Calculated properties

HSE06 run on CoCrAs2 (100) (Pmn2_1), 3.5 Å film finished: density of states N(E) averaged over approximately EF ± 0.4 eV = 0.254 states/eV per atom, spin polarisation in the vicinity of the Fermi level = 69.37 %, highest spin magnetic moment among all atomic sites = 3.266 μB
HSE06 run on LaPd4Zn8 (C2/m), Cd substituting for Zn (14-fold site), 1 in 16 finished: density of states N(E) averaged over approximately EF ± 0.4 eV = 0.391 states/eV per atom
LDA run on HgInCl (I4/mmm), point defect Zn_{Hg}, 25% Zn (remark: doubtful: the k-mesh, or the interpolation on it, may be too coarse) finished: density of states N(E) averaged over approximately EF ± 0.4 eV = 0.112 states/eV per atom
r2SCAN run on RhAuCu4 (F-43m), neutral point defect Cu_{Rh}, 24-atom cell finished: density of states N(E) averaged over approximately EF ± 0.4 eV = 0.431 states/eV per atom
r2SCAN+rVV10 run on PdNiAuIn2 (P3m1), neutral point defect Ni_{Pd} (next to 4 Au, 4 In and 3 Pd), 30-atom cell finished: density of states N(E) averaged over approximately EF ± 0.4 eV = 0.457 states/eV per atom
r2SCAN run on Sn8Si7C (P1), point defect Bi_{Si} (site 7 of 7), 1 in 14 finished: density of states N(E) averaged over approximately EF ± 0.4 eV = 0.163 states/eV per atom
LDA (VWN) run on triniobium germanide (Cmcm) finished: density of states N(E) averaged over approximately EF ± 0.4 eV = 0.700 states/eV per atom
PBEsol run on PtPdNi2SiGe3 (Pm) finished: density of states N(E) averaged over approximately EF ± 0.4 eV = 0.312 states/eV per atom, PtPdNi2Ge4–PtPdNi2Si4 mixing energy (Pm endmembers as reference) = 5.929 meV atom⁻¹
vdW-DF2 run on AgCu8In3 (P3m1), point defect Ge_{In} (next to 3 Ag, 12 Cu and 1 In), 1 in 9 finished: density of states N(E) averaged over approximately EF ± 0.4 eV = 0.309 states/eV per atom
r2SCAN+D3(BJ)-ATM run on Mo4ReS5Se5 (P1), point defect As_{Se} (site 4 of 5), 1 in 10 (remark: doubtful: the cells may differ in a second way, such as a distortion that only some of them made, so their differences needn't come from the stated change) finished: density of states N(E) averaged over approximately EF ± 0.4 eV = 0.085 states/eV per atom, spin polarisation in the vicinity of the Fermi level = 13.60 %, total spin moment ms of the cell = 0.997 μB, highest spin magnetic moment among all atomic sites = 0.363 μB
r2SCAN+D3(BJ) run on La5Rh2Au (Fmmm) finished: density of states N(E) averaged over approximately EF ± 0.4 eV = 1.024 states/eV per atom
rev-vdW-DF2 run on RhPd3Ge4 (Pm) finished: density of states N(E) averaged over approximately EF ± 0.4 eV = 0.292 states/eV per atom
HISS run on Ga4Al4N7As (Cm), Hg substituting for Al (site 3 of 4), 25% Hg (remark: doubtful: the k-mesh, or the interpolation on it, may be too coarse) finished: density of states N(E) averaged over approximately EF ± 0.4 eV = 0.061 states/eV per atom
r2SCAN run on Sc2VPt9 (P4/mmm), neutral point defect Pt_{Sc}, 24-atom cell finished: density of states N(E) averaged over approximately EF ± 0.4 eV = 0.781 states/eV per atom, spin polarisation in the vicinity of the Fermi level = 13.93 %
optB86b-vdW run on AlB2-type manganese diboride, point defect Lu_{Mn}, 1 in 8 finished: density of states N(E) averaged over approximately EF ± 0.4 eV = 0.352 states/eV per atom, spin polarisation in the vicinity of the Fermi level = 2.49 %, total spin moment ms of the cell = 2.701 μB, highest spin magnetic moment among all atomic sites = 2.420 μB
HSE06 run on Ta7Ir (Pm-3), neutral point defect Va_{Ta} (14-fold site), 32-atom cell finished: density of states N(E) averaged over approximately EF ± 0.4 eV = 0.651 states/eV per atom
HSE06 run on Pt3Si (C2/m), point defect Au_{Si}, 1 in 8 finished: density of states N(E) averaged over approximately EF ± 0.4 eV = 0.342 states/eV per atom
HSE06 run on Ba3SrPt3 (R-3), neutral Ba vacancy, 28-atom cell finished: density of states N(E) averaged over approximately EF ± 0.4 eV = 0.410 states/eV per atom
HSE06 run on TiNbMo2 (P4/mmm) finished: density of states N(E) averaged over approximately EF ± 0.4 eV = 1.007 states/eV per atom
HSE06+D3(BJ) run on HfTiTe4 (P2/m), Y substituting for Hf, 1 in 4 finished: density of states N(E) averaged over approximately EF ± 0.4 eV = 0.166 states/eV per atom
HSE06 run on Ba2Al4Si3Ge (P-4m2) finished: density of states N(E) averaged over approximately EF ± 0.4 eV = 0.271 states/eV per atom
HSE06 run on Ag3ZnIn3 (P6_3/mmc) finished: density of states N(E) averaged over approximately EF ± 0.4 eV = 0.305 states/eV per atom
PBEsol run on YPd6Sb (P4/mmm) finished: density of states N(E) averaged over approximately EF ± 0.4 eV = 0.427 states/eV per atom
r2SCAN run on Y6ZnSe5 (C2/m), neutral Se vacancy (site 2 of 3), 36-atom cell finished: density of states N(E) averaged over approximately EF ± 0.4 eV = 0.378 states/eV per atom
r2SCAN run on IrCo2Ni (P4/mmm), point defect Mn_{Co}, 12.5% Mn finished: density of states N(E) averaged over approximately EF ± 0.4 eV = 0.846 states/eV per atom, spin polarisation in the vicinity of the Fermi level = -32.44 %, total spin moment ms of the cell = 23.43 μB, highest spin magnetic moment among all atomic sites = 3.631 μB
PBEsol run on Mg3In (P6_3/mmc), neutral point defect In_{Mg}, 24-atom cell finished: density of states N(E) averaged over approximately EF ± 0.4 eV = 0.416 states/eV per atom
r2SCAN+D3(BJ)-ATM run on AgCu3Zn4 (P4/mmm), point defect Cd_{Cu} (site 3 of 3), 1 in 12 finished: density of states N(E) averaged over approximately EF ± 0.4 eV = 0.241 states/eV per atom
r2SCAN run on LaAg4In8 (C2/m), point defect Pt_{Ag} (site 2 of 2), 12.5% Pt finished: density of states N(E) averaged over approximately EF ± 0.4 eV = 0.342 states/eV per atom
r2SCAN run on MgPd6Zn5 (Cmmm), neutral Mg-on-Zn antisite (site 3 of 3), 36-atom cell finished: density of states N(E) averaged over approximately EF ± 0.4 eV = 0.247 states/eV per atom
HISS run on Sr2Ag3In6 (P31m), neutral point defect H_{i}, 33-atom cell finished: density of states N(E) averaged over approximately EF ± 0.4 eV = 0.324 states/eV per atom
HSEsol run on Hf2FeIr2CuGa2 (P-4m2) finished: density of states N(E) averaged over approximately EF ± 0.4 eV = 0.282 states/eV per atom, spin polarisation in the vicinity of the Fermi level = 16.16 %, highest spin magnetic moment among all atomic sites = 1.080 μB
r2SCAN+rVV10 run on B2 W0.5Mo0.5, point defect Nb_{W}, 6.25% Nb finished: density of states N(E) averaged over approximately EF ± 0.4 eV = 0.471 states/eV per atom